crystal	space group	system	functional	remark	result
Mg4Sn11Te16	P4/mmm	(001) surface	r²SCAN+rVV10	-	surface energy 0.35 J/m2
(103)-oriented Tc₂Si surface	I4/mmm	-	r2SCAN	-	work function 4.85 eV
Ti2Os4SnSi	P4/mmm	(312) surface	r2SCAN	-	work function 4.18 eV
Ag₅Nb₈O₂₄	P222	-	r2SCAN	the magnetic order is undecided	largest atomic moment 0.44 μB; magnetisation 0.07 T; size of the spin polarisation at Fermi level 100 %; lead of parallel spins over the best other order 3.1 meV per magnetic atom
Bi₇SbO₁₂	P1	-	r2SCAN	-	volume 17.1 Å³/atom
YSc₂Ge₆SbTe₁₂	C2/m	-	r2SCAN	-	net moment 0.00 μB/atom
Ba₂NiO₄	I4/mmm	-	r2SCAN	-	bulk modulus 97 GPa
Pd₄Zn₃Si	P4/mmm	-	PBEsol	-	energy of formation -0.56 eV/atom